First-principles data

In the lab, unstrained AlP (F-43m) shows a band gap of 2.43 eV. When zinc blende aluminum phosphide (-4.5% biaxial strain in the (001) plane, other dimensions held) is calculated with DFT (PBEsol), the computed band gap is 1.09 eV.